DFT results

| Compound | System | Method | Remark | Result |
|---|---|---|---|---|
| the gas-phase dissociation Fe(NO)2⁻ → Fe(NO)⁻ + NO | - | ωB97M-V//ωB97X-D3(BJ) | not checked against measurements; spin-contaminated; a species has a lower electronic state than the one used; the ion may have a lower form | dissociation energy at 0 K 1.93 eV |
| clean TiN(100) surface | reaction [CH3S]* + Ru(tmm)(CO)3 → [CH3S]Ru(tmm)(CO)2* + CO (Ru(tmm)(CO)3 = tricarbonyl(trimethylenemethane)ruthenium) at a full inhibitor layer of methanethiol (bound by MeSH → CH3S* + ½ H2; 6.2 per nm²), less one molecule per cell,, 1.78 nm² periodic slab, gas held at 10 Pa | transition-state theory on rev-vdW-DF2//r²SCAN+rVV10 | not checked against measurements; an unconfirmed saddle; with estimated vibrations | Arrhenius activation energy of the reaction from the adsorbed state (250 °C) 1.73 eV; log10 of the rate constant of the reaction from the adsorbed state in s⁻¹ (250 °C) -5.4; log10 of the reverse rate constant in s⁻¹ (250 °C) 11.5; log10 of the reaction probability per collision (250 °C) -22.5 |